Calculated properties

RPBE ΔSCF on r2SCAN+rVV10 geometries predicts that a surface Ir atom (bonded to H and 9 Ir; 0.1 Å above the adsorbate-free surface's top heavy atom) beside the adsorbed product of the step OH* → O* + H* (earlier: OH is adsorbed alone) on clean Ir(111) (coverage 0.98 per nm²) (remark: the product may have lower forms) has an EB(Ir 4f7/2) (EF = 0, calibrated to one experimental line) of 60.49 eV and an EB(Ir 4f7/2) − EB(substrate Ir 4f7/2) of -0.32 eV.